| formula | symmetry | method | volume [Å³ per atom] |
|---|---|---|---|
| monoclinic Cs3CoO3I | No. 4 | r²SCAN+U+rVV10 | 33.0 |
| tetragonal LiZrNi2H5 (lithium zirconium nickel hydride) | No. 123 | PBEsol | 7.5 |